Computed values

1. ordered SnSe0.25S0.75 (P1): r2SCAN+rVV10 mixing energy relative to SnS and SnSe in the Cmc21 structure 4.291 meV/atom